DFT (r2SCAN) predicts that SrNi2Si (R-3m, No. 166) has a formation energy of -0.49 eV/atom.
DFT (r2SCAN) gives FeOsAs4 (P2/m, No. 10) a formation energy of -0.20 eV/atom.